Within r2SCAN meta-GGA, tetragonal Sr₂GaTaO₆ (#87) is found to have an electron mass (in the ab plane) of 2.0 m_e and an electron mass (along c) of 1.1 m_e. Within r2SCAN meta-GGA, NaSnF5 (C2/c) is found to have a nearest neighbours (Sn–F) of 1.93 Å and a nearest neighbours (Na–F) of 2.21 Å.